Calculated properties

Br4ClIZr2 in #8, Cm ordering, 33% unlike pairs | vdW-DF-cx (remark: doubtful: it includes the strain energy of another functional's geometry) | E − E(Amm2 ordering): 1.763 meV atom⁻¹
NbNi in #221 | PBEsol | density of electronic states g(E) within roughly 0.2 eV on either side of the Fermi level: 1.424 states/eV per atom | mean Fermi speed: 3.435 10⁵ m/s
HgPb5Se6 in #12 | PET-OMAD-S (machine-learned potential) | mean atomic volume: 27.4 Å3/atom
BiFS in #156 | rSCAN (remark: doubtful: it includes the strain energy of another functional's geometry) | energy relative to the Pnma phase: 59.15 meV atom⁻¹
CMg2 in #225 | AM05 | computed band gap Eg: 0.65 eV
C11H7N in #4, (001) biaxial strain, ε = +1.5% | PET-MAD-S 1.6+D3(BJ) (machine-learned potential) | E_strained − E_unstrained: 0.236 meV atom⁻¹ | average in-plane normal stress (+ tensile, − compressive): 0.210 GPa
Ag2NiW3 in #123, using the W3Ir2Ni cell parameters | HSE03 | bulk modulus K: 300 GPa
AgAl2Cu2Ni3 in #47 | MACE-MPA-0 (machine-learned potential) | formation energy per atom: -0.27 eV atom⁻¹
Cu5In3Ni4 in #156 | r²SCAN | density: 9.383 g/cm^3 | ⟨dNN⟩: 2.569 Å | unit-cell edge length a: 4.209 Å | lattice parameter c: 10.34 Å | mean In-site bond distance (CN = 8): 2.581 Å
Au2PBi in I-42d, on the lattice of In2PBi | r²SCAN | density of electronic states g(E) within roughly 0.2 eV on either side of the Fermi level: 0.810 states/eV per atom
FeO6Pb2Ta in #123, (110) biaxial strain, ε = -3.6% | OFR2 (remark: not the ground state) | net magnetization: 0.36 Bohr magnetons per atom
CGeSi6 in #38, uniaxial strain ε = -1.5% along [001] | r²SCAN | density of electronic states g(E) within roughly 0.2 eV on either side of the Fermi level: 0.076 states/eV per atom | E_strained − E_unstrained: 1.860 meV atom⁻¹ | axial stress under uniaxial loading (tensile positive): -2.097 GPa